Crystal & Space group & Case & Theory & Remark & Electron affinity (EA) [eV] \\
\hline
Mg2SSe(110) surface & P4/mmm & t_film = 8.0 Å & r²SCAN+rVV10 & - & 2.8 \\
In2SeS & R3m & sheet, 1 layer & PBE+D3 & doubtful & 4.7 \\